The reaction H(g) + Cl* → HCl(g) (abstraction by a radical) at a surface Si atom on Si(111) surface covered with adsorbed chlorine (1.15 nm² cell) was studied in RPBE//r²SCAN+rVV10 (remark: not checked against measurements), where its adsorption energy of the reactant before it reacts (negative values mean binding) equals 0.05 eV, its energy of reaction between isolated reactants and isolated products equals -0.83 eV, its reaction energy from separated reactants to adsorbed products, before desorption equals -0.76 eV and its E$_{des}$ (product) equals -0.07 eV.

Within HSE06-D3(BJ)//r²SCAN+rVV10, the reaction O-WF5* + BEt3 → O-WEtF4* + BEt2F (ligand swap with a co-reactant; following O-H* + WF6 → O-WF5* + HF; the grafted W is bonded to one O of the surface) on α-cristobalite SiO2(101) with 4.9 single silanols per nm² (1.63 nm² cell) (remark: not checked against measurements) is found to have an adsorption energy of the reactant before it reacts (negative values mean binding) of -0.59 eV, an energy of reaction between isolated reactants and isolated products of 0.01 eV, an energy change from the separated reactants to the separated products, at the energetically preferred site found of -0.10 eV, a reaction energy from separated reactants to adsorbed products, before desorption of -0.37 eV and an E$_{des}$ (product) of 0.38 eV.